Simulation summary

Q: What does r2SCAN+rVV10 give for a surface O atom (bonded to 3 Hf; 3.2 Å below the adsorbate-free surface's top heavy atom; one of 2 alike) beside intact adsorbed Hf(NEtMe)4 on fluorinated monoclinic HfO2(-111), with 18.3 F per nm² (coverage 0.76 per nm²) (remark: the surface is metastable, as it has a lower form; a bond of the surface opens)?
A: The length of the shortest oxygen–hafnium bond is 2.01 Å and the largest bonded O–Hf distance is 2.10 Å.